Compound; Space group; Theory; Frequency of the lowest Γ-point optical mode (negative values denote imaginary frequencies) [cm^-1]
Au2AgZn; R-3m; PBEsol; 44.26